Computed values

rhombohedral boron carbide, substitutional phosphorus on the carbon site (P_C), Wyck. 3a, frac. coords. 0 0 0, most defect-favoring growth limit by r2SCAN with HSE06 band edges -> defect formation energy at mid-gap 2.96 eV